First-principles data

Cs5GaBr6 in C2/m was studied in r2SCAN+rVV10, where its valence-band separation E$_{v1}$ − E$_{v2}$ equals 0.74 eV.